According to DFT-r2SCAN, Sr$_2$Pd$_4$GeAs$_3$ in P$\bar{4}$m2 has a reflectance (450 nm) of 29 %, a reflectance (550 nm) of 57 %, a reflectance (633 nm) of 65 % and a reflectance (650 nm) of 66 %.